Calculated properties

BiSc₃S₆ (P2₁/m), (101̄) face, S termination above Sc / r2SCAN / outer atoms move out from slab middle (S): 0.28 Å
GeSi₃ (P4̄m2), Ga-on-Ge substitution, at the defect's most favorable μ limit / r2SCAN with HSE06 band edges / formation energy with Fermi level at valence band top (charge 0): 0.86 eV / formation energy with Fermi level at valence band top (charge -1): 0.89 eV
Y₆Si₂TeSe₃ (C2/m), (100) face, Se termination above Y₂Si / r2SCAN+rVV10 / work function: 3.5 eV
BaMg₂Ag₄ (I4/mmm), (100) face, 2 Ag termination above BaMg₂ / r2SCAN / work function: 3.8 eV
V5Ge3 (P63/mcm), (0001) surface, ending in half a plane of V over V3Ge3 / r2SCAN / outer atoms move out from slab middle (V): -0.12 Å
BaGaSnH (P3m1), Si-on-Ga substitution / r2SCAN with HSE06 band edges / transition level above valence band (+1/0): 0.82 eV / transition level below conduction band (+1/0): 0.00 eV
SrCaZnSbAs (Cmc2₁), (010) face, Sr termination above As, from the bulk band edges / HSE06 / electron affinity: 1.0 eV
stannite Ag2CdGeSe4 (I-42m), (001) surface, ending in half a plane of Ag over 2 Se, from the bulk band edges / HSE06 / electron affinity: 4.5 eV
GaAl(BO3)2 (R-3), (01-12) surface, ending in half a plane of B2O2 over 2 O, from the bulk band edges / HSE06 / electron affinity: 2.6 eV
CuSiF₆·4H₂O (P2₁/c), (111) face, F termination above 2 H, from the bulk band edges / HSE06 / ionization energy: 8.9 eV
4H-silicon carbide, Ta-on-Si substitution, 2a position with (x, y, z) = (0, 0, 0) / HSE06 (remark: further charges may be stable) / transition level above valence band (+1/0): 2.51 eV / transition level below conduction band (+1/0): 0.63 eV
Tb₂Cu₂In (P4/mbm), (110) face, half a layer of Tb termination above Cu / r2SCAN / work function: 3.6 eV
KBaFeO₃ (Cmce), (021) face, Ba termination above O, from the bulk band edges / HSE06 / electron affinity: -0.4 eV
Ca₃Mn₂O₆ (I4/mmm), (101) face, MnO termination above O / r2SCAN+U / empty surface states below conduction bottom: 0.36 eV / tensile surface stress averaged over directions: 1.5 N/m
M'-LuTaO4 (P2/c), Lu migration by the vacancy mechanism, charge: 3, path: the easiest / HSE06 on a learned potential's paths / migration barrier: 2.54 eV
Zr9S2 (I41/amd), (101) surface, ending in ZrS2 over 2 Zr / r2SCAN / work function: 3.4 eV